the study of a defect in DD-RSH-CAM (with r2SCAN+rVV10's lattice and size correction) predicts that a vacancy on the C sublattice (V_C) in Ca2C3 (C2/m, #12) has a defect's donor level by DD-RSH-CAM, below the conduction-band bottom of 0.42 eV and a distance of the C vacancy's deepest level from a band edge, by DD-RSH-CAM of 0.94 eV.